Calculated properties

[PBEsol] tetragonal Zr3MoRh2 (P4/mmm, #123), Ti_Zr (14-fold site), 1/12 substitution: electronic DOS in a window of about ±0.4 eV centered on the Fermi energy = 0.692 states/eV per atom
[HSE06] rhombohedral Zr4C3P (R-3m, #166), (11-20) face, 6.7 Å thin film: theoretical E_gap = 0.0 eV
[r²SCAN] tetragonal CuGa2AsTe2 (I-4m2, #119), (100) face, 4.2 Å thin film: mean nearest-neighbor separation = 2.453 angstrom, slab thickness d between the centres of the outermost atoms = 3.957 angstrom, closest atom–atom distance = 2.353 angstrom
[r²SCAN+rVV10] Zn7S3Se4 (R3m), Cl substituting for Se (site 2 of 4), 1 in 12: energy of substitution = 1.5 eV